HgZr₃ [Pm3̄n, cubic] was studied in GGA-PBEsol, where its density equals 9.38 g/cm³ and its states at Fermi level equals 0.74 per eV per atom. Within r²SCAN, Cu₂IrS₄Sc [Pm, monoclinic] is found to have a density of 6.03 g/cm³, an energy above competing phases of 113 meV/atom and a cohesive energy of 4.69 eV/atom.